B2GP-PLYP-D3(BJ)//ωB97X-D3(BJ) gives the gas-phase dissociative ionization e⁻ + TaO(OH)2 → TaO(OH)⁺ + OH + 2 e⁻ (remark: not checked against measurements) a 0 K thermochemical limit for the reaction of 13.04 eV.